Simulation summary

crystal  space group  case  method  remark  surface formation energy [J m⁻²]
(010) Al3CuCoRh surface  Amm2, no. 38  6.2-Å-thick slab  MS-B86bl  doubtful: it includes the strain energy of another functional's geometry  1.65
(110) PtIrW2 surface  P4/mmm, no. 123  9.6-Å-thick slab  hybrid DFT (HSE06)  doubtful: it includes the strain energy of another functional's geometry  3.47
TiPd3Zn2  P4/mmm  (101) surface, 11.0 Å film  DFT (LDA)  doubtful: it includes the strain energy of another functional's geometry  2.11
(110) Ce2Si7 surface  Cmmm, no. 65  17.1-Å-thick slab  DFT-PBEsol  -  1.26
(010) AlGa5P4As2 surface  Cm, no. 8  17.5-Å-thick slab  r2SCAN+D3(BJ)-ATM  doubtful: it includes the strain energy of another functional's geometry  0.91
(110) Cu5Pd4 surface  I4/mmm, no. 139  22.6-Å-thick slab  vdW-DF2  doubtful: it includes the strain energy of another functional's geometry  1.18
Sc2O  I41/amd  (101) surface, 11.9 Å film  hybrid DFT (HSE06)  doubtful: it includes the strain energy of another functional's geometry  1.69
Bi2InSbTe6  Imm2  (010) surface, 12.7 Å film  DFT (r2SCAN)  doubtful: it includes the strain energy of another functional's geometry  0.09